{"compound": "FeNiPt", "space_group": "Imm2", "method": "r²SCAN", "largest atom-resolved magnetic moment [μB]": 3.24, "spontaneous magnetization [T]": 1.26, "absolute spin polarisation at the Fermi level [%]": 44, "energy advantage of parallel spin alignment over the best alternative arrangement [meV per magnetic atom]": 57}
{"compound": "TiMnCo", "space_group": "Imma", "method": "GGA-PBE", "largest atom-resolved magnetic moment [μB]": 1.42, "spontaneous magnetization [T]": 0.00, "absolute spin polarisation at the Fermi level [%]": 0.0, "energy advantage of parallel spin alignment over the best alternative arrangement [meV per magnetic atom]": -26}
{"compound": "Fe4Pd", "space_group": "R-3m", "method": "r²SCAN", "largest atom-resolved magnetic moment [μB]": 3.06, "spontaneous magnetization [T]": 2.21, "absolute spin polarisation at the Fermi level [%]": 57, "energy advantage of parallel spin alignment over the best alternative arrangement [meV per magnetic atom]": 88}
{"compound": "Sm2MgCoO6", "space_group": "P21/c", "method": "r2SCAN+U", "remark": "4f moments left out", "largest atom-resolved magnetic moment [μB]": 0.97, "spontaneous magnetization [T]": 0.00, "energy advantage of parallel spin alignment over the best alternative arrangement [meV per magnetic atom]": -1}
{"compound": "AgMnRuBr6", "space_group": "P312", "method": "r2SCAN+U+rVV10", "remark": "the magnetic order is undecided", "largest atom-resolved magnetic moment [μB]": 4.55, "spontaneous magnetization [T]": 0.00, "absolute spin polarisation at the Fermi level [%]": 0.0, "energy advantage of parallel spin alignment over the best alternative arrangement [meV per magnetic atom]": -2}
{"compound": "MnFe2IrO8", "space_group": "C2/m", "method": "r²SCAN", "largest atom-resolved magnetic moment [μB]": 3.58, "spontaneous magnetization [T]": 0.45, "absolute spin polarisation at the Fermi level [%]": 2, "energy advantage of parallel spin alignment over the best alternative arrangement [meV per magnetic atom]": -6}
{"compound": "Mg2ScOsO6", "space_group": "C2/m", "method": "r²SCAN", "largest atom-resolved magnetic moment [μB]": 1.38, "spontaneous magnetization [T]": 0.00, "energy advantage of parallel spin alignment over the best alternative arrangement [meV per magnetic atom]": -41}
{"compound": "Zr2FeP2", "space_group": "P-3m1", "method": "r2SCAN+rVV10", "largest atom-resolved magnetic moment [μB]": 1.41, "spontaneous magnetization [T]": 0.00, "absolute spin polarisation at the Fermi level [%]": 0.0, "energy advantage of parallel spin alignment over the best alternative arrangement [meV per magnetic atom]": -126}
{"compound": "Ni2SBr2", "space_group": "P-3m1", "method": "r2SCAN+rVV10", "largest atom-resolved magnetic moment [μB]": 1.39, "spontaneous magnetization [T]": 0.00, "energy advantage of parallel spin alignment over the best alternative arrangement [meV per magnetic atom]": -190}
{"compound": "PdTiF6", "space_group": "R-3", "method": "r2SCAN+rVV10", "largest atom-resolved magnetic moment [μB]": 1.44, "spontaneous magnetization [T]": 0.00, "energy advantage of parallel spin alignment over the best alternative arrangement [meV per magnetic atom]": -9}
{"compound": "MnTa3O6", "space_group": "Immm", "method": "r2SCAN+U", "remark": "the magnetic order is undecided", "largest atom-resolved magnetic moment [μB]": 4.32, "spontaneous magnetization [T]": 0.00, "absolute spin polarisation at the Fermi level [%]": 0.0, "energy advantage of parallel spin alignment over the best alternative arrangement [meV per magnetic atom]": -4}
{"compound": "Co6Ni16Si7", "space_group": "I4/mmm", "method": "r²SCAN", "largest atom-resolved magnetic moment [μB]": 2.15, "absolute spin polarisation at the Fermi level [%]": 35}